Formula & Space group & Case & Method & Frequency of the lowest Γ-point optical mode (negative values denote imaginary frequencies) [cm⁻¹] \\
\hline
MgHg2ZnSe4 & R3m & +2.4% uniaxial strain along [0001], other dimensions held & PBEsol & 21.21 \\
PdCuZn4 & C2/m & - & PET-OMat-S (machine-learned potential) & 60.72 \\